Calculated properties

DFT (r2SCAN) predicts that the (132) Ti3GaO surface (#63) has a surface energy of 2.05 J/m2.
DFT (r2SCAN) gives the (110) Zr3Cr2Ga6 surface (#59) a surface energy of 1.69 J/m2.
r2SCAN+rVV10 predicts that the (20-1) surface of CF4 (C2/c) has a surface energy of 0.10 J/m2.
DFT (r2SCAN) predicts that the (221) surface of OsGe (P213) (remark: may be polar) has a surface energy of 1.84 J/m2.
DFT (r2SCAN) gives the (001) surface of TaPd (P4/nmm) a surface energy of 1.95 J/m2.
DFT (r2SCAN) predicts that the (01-11) LiMgAlH6 surface (#150) has a surface energy of 0.65 J/m2.
DFT (r2SCAN) predicts that the (121) ZnAsP surface (#24) (remark: may be polar) has a surface energy of 0.64 J/m2.
r2SCAN+rVV10 gives the (10-10) wurtzite zinc telluride surface (#186) a surface energy of 0.40 J/m2. In experiments on ZnTe (F-43m), the surface energy is 0.56 J/m² ((110) face, fracture energy, fracture experiments).
DFT (r2SCAN) predicts that the (111) Hf3SiO8 surface (#215) has a surface energy of 1.49 J/m2.
DFT (r2SCAN) predicts that the (110) Rb2HgSnTe4 surface (#121) (remark: may be polar) has a surface energy of 0.41 J/m2.
r2SCAN+rVV10 gives the (010) surface of SiP2O7 (P21/c) a surface energy of 1.05 J/m2.
r2SCAN+rVV10 gives the (11-20) aluminium nitride surface a surface energy of 2.71 J/m2.
DFT (r2SCAN) gives the (01-18) Fe2Co2Ge surface (#166) a surface energy of 2.19 J/m2.
DFT (r2SCAN) predicts that the (111) MnPt4 surface (#65) has a surface energy of 2.08 J/m2.
DFT (r2SCAN) predicts that the (100) NaLiV2O6 surface (#15) has a surface energy of 0.46 J/m2.
DFT (r2SCAN) predicts that the (130) Sc4SiS2 surface (#63) has a surface energy of 0.95 J/m2.
DFT (r2SCAN) gives the (21-30) KGeP surface (#186) a surface energy of 0.50 J/m2.
DFT (r2SCAN) predicts that the (01-15) Ba3ZnO4 surface (#167) (remark: perhaps lowered by a distortion) has a surface energy of 0.70 J/m2.
r2SCAN+D4 predicts that the (12-2) surface of PtC8S4F12 (P21/c) has a surface energy of 0.09 J/m2.
DFT (r2SCAN) gives the (210) surface of Fe4Pt (I4/m) a surface energy of 2.37 J/m2.
DFT (r2SCAN) predicts that the (011) AlSiP3 surface (#62) has a surface energy of 0.90 J/m2.
DFT (r2SCAN) gives the (211) CuPdS2 surface (#53) a surface energy of 0.69 J/m2.
DFT (r2SCAN) gives the (001) LaCo2H6 surface (#65) a surface energy of 1.41 J/m2.
r2SCAN+rVV10 gives the (001) Rb2CrF5 surface (#62) a surface energy of 0.30 J/m2.
DFT (r2SCAN) gives the (113) La2CuSn6 surface (#38) a surface energy of 0.73 J/m2.
DFT (r2SCAN) gives the (0001) surface of InTi4N3 (P63/mmc) a surface energy of 1.78 J/m2.
DFT (r2SCAN) gives the (11-22) BaAg2O2 surface (#164) (remark: perhaps lowered by a distortion) a surface energy of 0.35 J/m2.
DFT (r2SCAN) gives the (1-21) FeCo4Ni7 surface (#2) a surface energy of 2.24 J/m2.
DFT (r2SCAN) predicts that the (110) cubic antiperovskite Sr3BiN surface (remark: may be polar) has a surface energy of 1.27 J/m2.
DFT (r2SCAN) predicts that the (001) surface of EuMnO3 (Pnma) has a surface energy of 1.24 J/m2.
DFT (r2SCAN) gives the (331) PdIn2 surface (#225) a surface energy of 0.91 J/m2.
DFT (r2SCAN) predicts that the (11-20) Fe3Al2Ge surface (#194) has a surface energy of 1.72 J/m2.